| Crystal | Symmetry | Case | Functional | Remark | Result |
|---|---|---|---|---|---|
| bilayer of GaSe-type GaInS2 (S-Ga-In-S from the bottom) in AbbA CbbC stacking | - | anion positions in capital letters, lowest atomic plane first | r²SCAN+rVV10 | not checked against measurements | E_rel vs. AbbA BaaB stacking 3.91 meV per unit cell; electrostatic potential step Δφ across the slab (vacuum above minus below) -792.6 mV; net number of electrons transferred per unit area from the lower layer to the upper layer -0.42 ×10¹² cm⁻² |
| the reaction Al(C2H5)3Br* → Al(C2H5)3* + Br* on Al-terminated D023-ZrAl3(110) | - | - | rev-vdW-DF2 | - | Al-Br separation at the saddle point for the dissociating bond 3.79 Å; magnitude of the TS imaginary frequency with the slab atoms held fixed 28 cm⁻¹; net Bader charge of the adsorbate at the transition state -0.89 e; zero-point energy correction to the forward activation energy 0.00 eV |
| LaF3(0001) | - | ligand transfer F* + B(NMe2)3 → NMe2* + BF(NMe2)2, which hands NMe2 to a top La atom (originally bonded to 9 F), 1.33 nm² cell | r²SCAN+rVV10 | - | ZPE correction to the adsorption energy before reaction 0.01 eV |
| O vacancy near the Ge(001)/GeO2 boundary (model no. 2) | - | 1.5 Å into the Ge from interface 1, total charge 0, reaction: Ge-Ge + H2 → Ge-H + H-Ge | r²SCAN+rVV10 | one path at one site in one model; not checked against measurements | energy change from the isolated neutral site and gaseous H2 to the initial state -0.08 eV; transition-state energy relative to the isolated neutral site and gas-phase H2 2.37 eV |
| reaction Ru(PhEt)* + O* → Ru* + cyclo[C(CH2CH3)CH(O)CHCHCHCH]* on Ru(10-11) | - | PhEt: ethylbenzene | r²SCAN+rVV10//rev-vdW-DF2 | the same calculation in rev-vdW-DF2 missed its lab check; the saddle is only one stage's, and another may be higher; DFT didn't follow the whole path | reaction barrier referenced to the separately adsorbed reactants 2.44 eV |
| reaction Rh(CH2CHCHCH2)(Cp)* → Rh(Cp)* + CH2CHCHCH2* on Rh(111) precovered with 12.7 H per nm² | - | slab area 1.57 × 10⁻¹⁴ cm² per cell | RPBE//rev-vdW-DF2 | an adsorbate's ring lies on the surface, and has nearly left its metal; an adsorbed state may be short-lived; no saddle was found on the path; the reactant is unbound in this method, so this means little | E_max(proposed path) − E(adsorbed reactant) 1.19 eV |
| supported Ta_5 cluster on bare β-phase Si3N4(0001) | - | lowest-energy structure found, unreacted with the surface | r²SCAN+rVV10 | this method missed its lab check; rests on an intact structure that is metastable against reacting with the surface; the surface is metastable, as it has a lower form; the flat form isn't level | per-atom energy with the bulk metal as zero 0.79 eV; average binding energy per atom of the supported cluster, free-atom reference (positive = bound) 7.51 eV; E_frag (3 + 2 atoms, fragments adsorbed) -0.74 eV |
| GaN | - | N–Mn complex (N(i)–Mn(Ga)), global-minimum configuration found for each charge state | HSE06 hybrid DFT | not checked against measurements | ΔE^f (q = 0, hydrostatic, ΔV/V_0 = -1.5%) 226 meV; ΔE^f (q = 0, hydrostatic, ΔV/V_0 = +1.5%) -221 meV; formation energy at -2% (001) biaxial strain relative to the unstrained crystal, q = 0 540 meV; formation energy at +2% (001) biaxial strain relative to the unstrained crystal, q = 0 -558 meV; change in defect formation energy at -1% strain under uniaxial stress along [100] for charge state 0, most favorable orientation 18 meV; change in defect formation energy at +1% strain under uniaxial stress along [100] for charge state 0, most favorable orientation -131 meV |
| pristine (100) facet of TiN | - | one impact of a neutral 15 eV Ar atom, incident perpendicular to a 0 K slab, targeted 0.1 Å from the middle of the widest opening between the top atoms, undeflected path passing 1.40 Å from one top N atom and 1.58 Å from another, depths positive below and negative above the uppermost host atom | r²SCAN molecular dynamics | one trajectory, not a mean | projectile depth at 66.1 fs -1.11 Å; projectile depth at 85.8 fs -1.74 Å; projectile depth at 102.6 fs -2.44 Å; projectile depth at 116.6 fs -3.06 Å; projectile depth at 130.7 fs -3.69 Å; projectile depth at 144.7 fs -4.31 Å |
| an O vacancy near the interface of amorphous Al2O3 on amorphous SiO2 | - | 2.6 Å into the amorphous Al2O3 from interface 1, total charge +2, reaction: H in the O vacancy + H on a nearby anion → the vacancy + H2 | HSE06 hybrid DFT | one path at one site in one model; the H2 is bound to the site; not checked against measurements | E_a (forward) 0.39 eV; energy of the transition state relative to the final state 0.08 eV; energy difference between final and initial states, E_f − E_i 0.31 eV |
| Si | Fd-3m | interstitial Zr at the 90° Shockley partial, Burgers vector 1/6⟨112⟩, line along ⟨110⟩, glide plane (111), core structure: glide set, with the single-period reconstruction, one defect per 15.4 Å of line | r2SCAN meta-GGA | not checked against measurements | (+2/+1) transition level above the bulk valence band maximum for the defect at the dislocation core 0.13 eV; (+1/0) transition level above the bulk valence band maximum for the defect at the dislocation core 0.36 eV; bulk defect level (+1/0) above E_v 0.64 eV; bulk defect level (0/-1) above E_v 0.70 eV |
| AB-type thermal ALD of Mo on Mo(111) (A = MoH2Cp2, B = H2) | - | doses: 10 Pa for 2 s then 100 Pa for 10 s, with 5 s purges | a mean-field microkinetic model on r²SCAN+rVV10//rev-vdW-DF2 (worse than guessing on published processes) | this model missed its lab check; the precursor already loosens a ligand as it lands; the model has no sink for the precursor's carbon, so any that stays limits growth; no growth of Mo, with solid MoC favoured; that may be false, as this functional puts deposition too far uphill | net number of Mo atoms deposited per unit area per cycle at 100 °C 0.00 atoms/nm²; net number of Mo atoms deposited per unit area per cycle at 200 °C 0.00 atoms/nm²; net number of Mo atoms deposited per unit area per cycle at 300 °C 0.00 atoms/nm²; net number of Mo atoms deposited per unit area per cycle at 400 °C 0.00 atoms/nm² |
| heavily thallium-doped Si3Ge (P-4m2) with 4.17% silicon-site substitution (1.5×10²¹ cm⁻³) | - | ordered alloy, periodic neutral dopants, 2Si+2Ge neighbor site, undoped r2SCAN lattice parameters, site sym. mm2, w/o SOC | HSE06 on r²SCAN geometries | not checked against measurements; another form is close in energy, and other methods may prefer it | number of mobile holes per impurity atom 1 |
| freestanding monolayer 2H-MoTe2 with CH2 at the Te site | - | - | HSE06 hybrid DFT | - | most stable charge state for E_F at midgap 0.00 e; maximum stable defect charge q_max 0.00 e; stable charge state, min. -1 e |
| amorphous oxide of Ga and Zn in the atomic ratio 1:2 | - | Zn atom (bonded to 4 O; 3.87 Å from the defect) at an O vacancy holding one H (charge -1; as H on metal; the missing O was bonded to 3 Ga; nearest metals Ga at 1.5 Å, Ga at 1.9 Å, Ga at 2.0 Å, Zn at 2.5 Å and Zn at 3.4 Å) | LAK on r²SCAN geometries | such values missed their lab check; a learned potential made the glass; it may ionize in a larger cell; metals trap two of the electrons, and in HSE06 such forms are almost never as stable as charge +1 | ⁶⁷Zn C_Q -13.0 MHz |
| TiN(111)/o-Hf0.5Zr0.5O2/TiN(111) capacitor | - | Zr atom (bonded to 5 O at 2.17 to 2.34 Å; bonded to the added O; 2.5 Å into the orthorhombic Hf0.5Zr0.5O2 from the electrode's outer plane that the polarization points towards) at interstitial O (1.4 Å outside the electrode's outer plane that the polarization points towards) in a stack | r²SCAN ΔSCF | atoms' shifts narrowly missed their lab check; one small model of the interface; the stack's own moments are left out; without the defect, a final state screened by an electron from the metal, up to 1 eV under the poorly screened one; a final state screened by an electron from the metal, up to 1 eV under the poorly screened one | Zr 3d chemical shift relative to the same atom in the absence of the defect 0.33 eV |